* GaAs [F-43m], interstitial O at the Ga core of the 90° Shockley partial, Burgers vector 1/6⟨112⟩, line along ⟨110⟩, glide plane (111), core structure: glide set, with the double-period reconstruction, one defect per 16.0 Å of line: r2SCAN nearest-neighbor distance of O at the dislocation core, charge state +2 1.85 Å, Loewdin partial charge of the oxygen atom at the dislocation core, for overall defect charge +2 -0.71 e, distance of the lowest-energy site from the dislocation core centre, charge state +2 1.5 Å, excess Voronoi cell volume in the defect-free core at its preferred segregation site (charge state +2) 1.1 %